Calculated properties

With r2SCAN, we obtain for Sc2Te2Se (space group No. 166) a V/N of 28.5 Å^3/atom.
Calculations on CsKMg2F6 (space group No. 63) with HSE06 yield a calculated direct band gap of 8.77 eV.
With HSE06, we obtain for Zn2(NH2)F3 (space group No. 59) a formation enthalpy of -1.58 eV/atom.
With DD-r2SCANH with spin-orbit coupling, we obtain for BaCa3Mg8N8 (space group No. 164) a calculated energy band gap of 3.60 eV.
With RPBE, we obtain for the Na2Pd2In (0001) surface (space group No. 164) (remark: relaxed again to a volume 11% larger than its try's) an adsorption energy of atomic oxygen at the GGA-RPBE level of 0.36 eV, a ΔE_CO* (RPBE) of -0.85 eV and a RPBE adsorption energy difference ΔE_O − ΔE_CO of 1.21 eV.
Calculations on BaHfZr5Pb (space group No. 63) with r2SCAN yield a V/N of 27.3 Å^3/atom.
With the study of a defect (r2SCAN, against HSE06's band edges), we obtain for fluorine at an interstitial site in Mg4ZnO5 (space group No. 12) a mid-gap defect formation energy in the most favourable chemical-potential limit of 4.69 eV and a F_i formation energy (EF at midgap, elemental F reference) of 1.36 eV.
With r2SCAN, we obtain for ScTi3Sn7SbO16 (space group No. 10) a formation enthalpy of -2.22 eV/atom.